Within HISS, rhombohedral PRhF6 (R-3) is found to have a total magnetic moment per atom of 0.25 μB per atom.

Within BLYP+SOC, tetragonal PtNi5 (P4/mmm) (at the lattice parameters of CoNi5) is found to have a total magnetic moment per atom of 0.52 μB per atom.

Within HSE06, CoPtNi2 (F222) is found to have a total magnetic moment per atom of 1.14 μB per atom.

Within r2SCAN, cubic Dy2CuAu (Fm-3m) is found to have a total magnetic moment per atom of 2.42 μB per atom.

trigonal TiMo2CN2 (P3m1) was studied in AM05, where its total magnetic moment per atom equals 0.00 μB per atom.

tetragonal Ni5Cu (P4/mmm) was studied in PBEsol, where its total magnetic moment per atom equals 0.47 μB per atom.

Within HSE06, rhombohedral Mn2GaB6 (R-3m) is found to have a total magnetic moment per atom of 0.92 μB per atom.

orthorhombic NbCo5 (Cmmm) was studied in LDA, where its total magnetic moment per atom equals 0.75 μB per atom.

Within PBEsol, tetragonal MoRu2Co (P4/mmm) (at the lattice parameters of TaRu2Co) is found to have a total magnetic moment per atom of 0.00 μB per atom.

Within r2SCAN, Mo2Co3Ag (P-6m2) (on the lattice of Mo2Co3Ni) is found to have a total magnetic moment per atom of 0.57 μB per atom.

cubic CrIr3 (Pm-3m) (+3% axial strain along [111] at fixed cross-section) was studied in optB86b-vdW, where its total magnetic moment per atom equals 0.31 μB per atom.

rhombohedral RuAlCl6 (R-3m) (+2% uniaxial deformation along [0001]) was studied in r2SCAN (remark: not the ground state), where its total magnetic moment per atom equals 0.00 μB per atom.